First-principles data

otherwise H-covered (000-1) surface of 4H-SiC, reaction C3H8(g) → CH(CH3)2* + H* (dissociative adsorption) at two neighbouring top atoms (bare C and bare C), 0.98 nm² supercell by rev-vdW-DF2//r2SCAN+rVV10 (remark: r2SCAN+rVV10 missed its lab check on barriers; a lower path may exist; a spin crossing wasn't calculated) => activation barrier (from the adsorbed state) 0.37 eV, transition-state energy (relative to the separated reactants) 0.06 eV, reverse barrier 3.14 eV, overall barrier (largest rise from any state to a later one) 0.37 eV
wurtzite-type AlN with calcium substituted on 16.7% and silicon on 16.7% of the cation sites, fully relaxed, single Al$_{32}$Ca$_{8}$Si$_{8}$N$_{48}$ SQS, single domain by DFT-PBEsol (remark: not checked against measurements) => elastic constant C11 294 GPa, elastic constant C12 125 GPa, elastic constant C13 101 GPa, elastic constant C33 276 GPa, elastic constant C44 85 GPa
S absorbed interstitially just under the Si-terminated CoSi$_{2}$(111) surface, 2.0 × 10¹⁴ S atoms/cm², most stable position down to a depth of 2.58 Å by rev-vdW-DF2 (remark: metastable, as a structure with a displaced host atom lies over 1 eV lower) => largest displacement of a host atom 0.57 Å, strain energy of the host lattice 1.86 eV
surface-bound CH$_{2}$CCH$_{2}$ on silicon-terminated tetragonal WSi$_{2}$(112) by optB88-vdW//rev-vdW-DF2 (remark: the same calculation in rev-vdW-DF2 missed its lab check on binding energies) => harmonic free energy of adsorption at 10 Pa (200 °C) -0.60 eV, harmonic free energy of adsorption at 10 Pa (300 °C) -0.32 eV, harmonic free energy of adsorption at 10 Pa (400 °C) -0.04 eV
interstitial Cl in non-crystalline In-Ga oxide of metal ratio In:Ga = 2:1, three-coordinate chloride site when q = -1, r(In–Cl) = 2.54, 2.66 and 2.68 Å, E$_{C}$ − E$_{F}$ = 0, ½Cl$_{2}$ reference state by DFT-HSE06 (remark: a learned potential made the glass; not checked against measurements; one site in one model) => formation energy (charge -1) -0.35 eV
reaction GeCl$_{3}$(NH$_{2}$)(g) + e⁻ → GeCl$_{3}$⁻(g) + NH$_{2}$(g) by B2GP-PLYP-D3(BJ)//ωB97X-D3(BJ) (remark: not checked against measurements) => thermochemical threshold energy at 0 K -0.26 eV
corundum (Al$_{2}$O$_{3}$), substitutional Br on the O site (Br$_{\mathrm{O}}$), net spin moment: 1 μB for charge +2, 0 μB for charge +1, metastable defect configuration for charge +1 by HISS (remark: one charge is never the lowest (negative U); from an extrapolated curve; such barriers missed their lab check, and real ones can be far lower) => classical capture barrier from the configuration-coordinate curves (hole capture at charge +1) 0.01 eV
(101)-oriented alpha-cristobalite SiO$_{2}$ with 4.9 Q3 Si-OH surface sites per nm², band of the torsion of OH bonded to Si (the higher in wavenumber of 2 such; one mode per cell) at the reacting site after the step O-Hf(C5H5)(NMe2)2* → O-HfH(C5H5)(NMe2)* + MeN=CH2 (earlier: HfCp(NMe2)3 binds at O-H and loses NMe2 as HNMe2), 1.6 nm² surface cell by r2SCAN+rVV10 (remark: the product may have lower forms; less sure, as it couples to atoms that were held) => share of the named motion in the band 65 %
Cu in Fm-3m, Mg-S pair (Mg on Cu's site and S on Cu's site), 108-site supercell, 2.63 Å apart, on lattice sites 2.53 Å apart, sharing 4 host neighbours by PBEsol on rescaled r2SCAN geometries (remark: the same calculation in r2SCAN missed its lab check on indium's pairs in Cu and Ag) => binding energy (positive if they attract) 0.169 eV
second transition state (TS2) for breaking the Si-N bond of the Si3N4 model cluster SiF$_{3}$-N(SiH$_{3}$)$_{2}$ with HF$_{2}$⁻(aq), 3 further explicit waters, etchant at 1 mol/L, associative path; at this point: Si-F forms and H transfer by B3LYP-D4/C-PCM => Si-N distance (bond to the leaving group) 1.765 Å, magnitude of the imaginary frequency 126 cm-1, Si-F distance (forming bond) 2.327 Å, angle between the forming bond and the bond to the leaving group 179 degrees
wurtzite GaN alloyed with Sc at 8.33% of the cation sites, fully relaxed Ga$_{44}$Sc$_{4}$N$_{48}$ supercell, one special quasi-random structure by HSE06 on r2SCAN+rVV10 geometries (remark: this method missed its lab check) => theoretical band gap (counting any defect levels) 3.43 eV
the reaction N(CH3)2* → CH3NCH2* + H* on Sc/Si-terminated ScSi(010) (axes c < a < b) by harmonic transition-state theory on r2SCAN+rVV10//rev-vdW-DF2 (remark: the same calculation in rev-vdW-DF2 missed its lab check on barriers) => log10 of the forward rate constant in s⁻¹ (200 °C) 3.2, log10 of the forward rate constant in s⁻¹ (300 °C) 4.9, log10 of the forward rate constant in s⁻¹ (400 °C) 6.1
amidinate ligand transfer to the Al/Rh-terminated RhAl(110) surface (AlH(Me-amd)* → AlH* + Me-amd*), Me-amd: N,N'-dimethylacetamidinate by harmonic transition-state theory on optB88-vdW//rev-vdW-DF2 (remark: the same calculation in rev-vdW-DF2 missed its lab check on barriers; a much lower path may exist; DFT didn't follow the whole path) => log10 of the forward rate constant in s⁻¹ (200 °C) -11.0, log10 of the forward rate constant in s⁻¹ (300 °C) -7.3, log10 of the forward rate constant in s⁻¹ (400 °C) -4.7, log10 of the backward rate constant in s⁻¹ (300 °C, per site at unit coverages) 2.5
initially bare InP(110), after adsorbing 16.3 H per nm², removal of one surface atom as InH(g), 1.47 nm² cell by HSE06//r2SCAN+rVV10 (remark: not checked against measurements; a rebuilt layer, which a real surface needn't reach; an upper bound) => removal energy (at the easiest site found, with any ligands taken from the surface) 2.33 eV
wurtzite-type AlN with magnesium substituted on 16.7% and silicon on 16.7% of the cation sites, (0001) film, -3% epitaxial strain, one Al$_{32}$Mg$_{8}$Si$_{8}$N$_{48}$ SQS supercell by DFT (LDA) (remark: not checked against measurements) => longitudinal sound speed along c at open circuit 11.26 km/s
the gas-phase dissociative ionization e⁻ + HfCpBr2 → HfCpBr⁺ + Br + 2 e⁻ by r2SCAN-D4//ωB97X-D3(BJ) (remark: not checked against measurements) => thermochemical threshold energy at 0 K 11.13 eV
gaseous Ru(EtCp)Et(CO)2, name: dicarbonyl(ethyl)(ethylcyclopentadienyl)ruthenium by r2SCAN-D4//ωB97X-D3(BJ) (remark: not checked against measurements) => vertical ionization energy 7.81 eV, adiabatic ionization energy 7.45 eV, adiabatic electron affinity 0.39 eV, anion vertical detachment energy 1.16 eV
hydroxylated (-111) face of monoclinic-phase HfO$_{2}$ bearing 2.3 terminal and 2.3 bridging OH groups per square nanometer, F atom (in CHF; bonded to C) of reacted CF2 (split into CHF (with H from the slab, on O) and F (on Hf)), 0.76 nm⁻² coverage by HSE06 ΔSCF on r2SCAN+rVV10 geometries (remark: its lab check passed, but had no case like this; other products may be lower; less sure, as electrons probably drifted into a level that the hole pulls down) => core-level F 1s binding energy (from the vacuum level of the adsorbate-free surface, calibrated to one measured line) 693.77 eV
InGaZnO$_{4}$ (amorphous, low density, 5.53 g/cm³), O atom (neighbours Ga at 1.86 Å (which has 4 O), Zn at 1.93 Å (4 O), In at 2.05 Å (5 O)), quenched structure 3, no defects by DFT-r2SCAN (remark: not checked against measurements; a learned potential made the glass) => initial-state O 1s binding-energy shift (relative to its element's mean in the defect-free film) -0.26 eV
MoSi$_{2}$ in I4/mmm, no. 139, substitutional Zn on the Si site (Zn$_{\mathrm{Si}}$) by optB86b-vdW on r2SCAN geometries (remark: not checked against measurements; may not be converged with the cell's size) => solution energy (against bulk Zn and bulk Si) 0.88 eV
amorphous In-Ga-Zn-O (In:Ga:Zn = 1:3:2), Ga atom (bonded to 5 O; to 4 O without the defect; 3.51 Å from the defect) at an O vacancy (charge +2; the missing O was bonded to 3 Ga; nearest metals Ga at 1.7 Å, Ga at 1.9 Å, Zn at 3.1 Å, Zn at 3.3 Å and Ga at 3.4 Å) by LAK on r2SCAN geometries (remark: such values missed their lab check; a learned potential made the glass; includes a lasting rearrangement of the glass) => quadrupole coupling C_Q of ⁷¹Ga -12.0 MHz
Σ9 (552)/(-1-12)[1-10] asymmetric tilt grain boundary in bcc W by DFT-r2SCAN (remark: not checked against measurements; the cut leaves faces that lie above the crystal's plain ones) => work of separation 5.21 J/m²
clean (111) surface of platinum, surface Pt atom (bonded to 9 Pt, and to C of the adsorbate; 0.1 Å above the adsorbate-free surface's top heavy atom; one of 3 alike) beside the adsorbed product of the step Ru(dmbd)(CO)3 → Ru(dmbd)(CO)2* + CO* (dmbd = 2,3-dimethylbutadiene), 0.94 nm⁻² coverage by r2SCAN ΔSCF on r2SCAN+rVV10 geometries (remark: its lab check passed, but had no case like this; the program warned about the relaxation's electronic state; the product may have lower forms) => core-level Pt 4f7/2 binding energy (from the Fermi level, calibrated to one measured line) 71.23 eV, core-level Pt 4f7/2 binding-energy shift (relative to the substrate's own line) 0.16 eV, initial-state part of the Pt 4f7/2 shift (relative to the substrate's own line) -0.19 eV, final-state (screening) part of the Pt 4f7/2 shift (relative to the substrate's own line) 0.35 eV
aqueous-phase scission of the gallium–arsenic bond in Ga(OH)$_{2}$(H$_{2}$O)-AsH$_{2}$ (a molecular model for GaAs) by H$_{3}$PO$_{4}$, microsolvated by 4 extra waters, 1 mol/L etchant, metal binds the entering ligand first by ωB97M-V/C-PCM//B3LYP-D4 (remark: this method missed its lab check; includes the metal's uptake of water; the metal may hold too few waters) => Gibbs energy of the reactant complex relative to the separated reactants (25 °C) -18.8 kJ/mol, Gibbs energy of the first transition state relative to the separated reactants (Ga-O forms, 25 °C) 14.4 kJ/mol, Gibbs energy of the first intermediate relative to the separated reactants (with the bond whole and a new group other than water on the metal, 25 °C) -44.5 kJ/mol, Gibbs energy of the second transition state relative to the separated reactants (2 H transfers, 25 °C) 61.6 kJ/mol, Gibbs energy of the second intermediate relative to the separated reactants (with the bond whole and a new group other than water on the metal, 25 °C) 7.3 kJ/mol, Gibbs energy of the third transition state relative to the separated reactants (Ga-As breaks, 25 °C) 6.4 kJ/mol
MnP-type NiSi (2 -3 5)/(-1 0 -1) asymmetric 104° grain boundary doped with interstitial oxygen, rank 49 among 156 sites, lowest MLIP energy first, solute density 0.79 nm⁻² by DFT-PBEsol (remark: not checked against measurements; may depend on the cell's size) => segregation energy from its most stable site in bulk NiSi (negative if bound) -0.89 eV
TaN in P-6m2, no. 187, free-standing 1.76 nm thick (11-20) film, 12 atomic layers thick, [1-100] transport direction, T = 300 K by PBEsol on rescaled r2SCAN geometries (remark: not checked against measurements) => ballistic conductance per width 3.41 G₀/nm, ballistic conductance per cross-sectional area 0.151 ×10¹⁵ S/m², ratio to the bulk's ballistic conductance per area 3.25, ratio to the bulk's conductivity (at the same constant relaxation time) 1.85, share of the ballistic conductance in the majority spin channel 66 %
ion-pair production in the gas phase (e + MoF$_{2}$(OH) → MoF$_{2}$⁺ + OH⁻ + e) by CCSD(T)//ωB97X-D3(BJ) (remark: not checked against measurements) => thermochemical threshold energy at 0 K 11.51 eV
gaseous IrH(EtCp)(CH3) by ωB97X-D3(BJ) => dipole moment 3.12 D
gaseous Sb(OEt)2, name: diethoxoantimony by binary-encounter-Bethe (BEB) theory on Hartree-Fock orbitals with an ωB97M-V threshold (remark: not checked against measurements) => total electron-impact ionization cross section at 50 eV 16.3 Å², total electron-impact ionization cross section at 70 eV 17.5 Å², total electron-impact ionization cross section at 100 eV 17.1 Å², total electron-impact ionization cross section at 200 eV 13.8 Å², total electron-impact ionization cross section at 500 eV 8.14 Å², total electron-impact ionization cross section at 1000 eV 4.95 Å²
Lu$_{5}$Tl$_{3}$ in P6$_{3}$/mcm, no. 193, r2SCAN-optimized geometry by PBEsol + Boltzmann transport with a constant relaxation time (remark: the same calculation in r2SCAN missed its lab check on Hall coefficients for a constant mean free path; the mean Hall coefficient's sign depends on the scattering that is assumed) => ordinary weak-field Hall coefficient at 295 K (negative if electron-like) (field along a) -7.98 ×10⁻¹⁰ m³/C, ordinary weak-field Hall coefficient at 295 K (negative if electron-like) (field along c) 4.82 ×10⁻¹⁰ m³/C, ordinary weak-field Hall coefficient at 295 K (negative if electron-like) (averaged over directions) -3.71 ×10⁻¹⁰ m³/C
WRh3 in P63/mmc, r2SCAN structure by LAK + Boltzmann transport with a constant mean free path (remark: the same calculation in r2SCAN missed its lab check) => ordinary weak-field Hall coefficient at 295 K (negative if electron-like) (field along a) 0.819 ×10⁻¹⁰ m³/C, ordinary weak-field Hall coefficient at 295 K (negative if electron-like) (field along c) 2.62 ×10⁻¹⁰ m³/C, ordinary weak-field Hall coefficient at 295 K (negative if electron-like) (averaged over directions) 1.42 ×10⁻¹⁰ m³/C
TiN(001)/amorphous ZrO$_{2}$/TiN(001) with an excess of 5.2 O atoms nm⁻², Ti atom (bonded to 3 O at 1.92 to 2.08 Å and 4 N at 2.24 to 2.37 Å; bonded to the added O; 0.6 Å outside the electrode's outer plane) at interstitial O (1.7 Å into the amorphous ZrO2 from the electrode's outer plane) in a stack by LAK ΔSCF on r2SCAN geometries (remark: atoms' shifts narrowly missed their lab check; one small model of the interface; includes a wider rearrangement of the stack; atoms move off their sites) => core-level Ti 2p3/2 binding energy (from the Fermi level, calibrated to one measured line) 456.39 eV, core-level Ti 2p binding-energy shift (relative to the mean line inside the electrode without the defect) 1.43 eV